Calculated properties

Calculations on a Mn–F defect pair (Mn_Ga–F_i) in hexagonal gallium nitride (charge +2, spin 1/2, about Cs symmetry, nucleus: Ga with 4 N at 1.93 to 2.04 Å, 3.24 Å from the atom with the most spin, mean of 2 alike) with HSE06 (remark: may be spin-contaminated) yield a quadrupole coupling eQVzz/h of ⁶⁹Ga of 27.3 MHz, a field-gradient asymmetry η of 0.25, a net spin on the atom (in its Voronoi cell) of 0.004 electrons, a net s spin on the atom (in its PAW sphere) of 0.003 electrons, a net p spin on the atom (in its PAW sphere) of 0.002 electrons and a net d spin on the atom (in its PAW sphere) of -0.001 electrons.
Calculations on an In–S defect pair (InGa–SO) in β-gallium(III) oxide (charge +1, spin 1/2, on the O site with 3 Ga at a mean 1.91 Å and the Ga site with 6 O at a mean 2.00 Å, about C1 symmetry, nucleus: Ga with 5 O at 1.93 to 2.08 Å and 1 S at 2.34 Å, 2.34 Å from the atom with the most spin) with r2SCAN on HSE06 geometries (remark: this charge is never the stable one) yield a quadrupole coupling eQVzz/h of ⁶⁹Ga of -8.53 MHz and a net spin on the atom (in its Voronoi cell) of -0.001 electrons.